r2SCAN+rVV10 predicts that a lone H ad-atom on Ru(0001) (remark: the program warned about an electronic state) has a distance to the nearest Ru atom (at the easiest hop's saddle) of 1.80 Å, a height above the clean surface's outermost atom (at the easiest hop's saddle) of 1.21 Å, a Bader charge (at the easiest hop's saddle) of -0.26 e and a magnitude of its Hirshfeld spin moment (at the easiest hop's saddle) of 0.00 μB.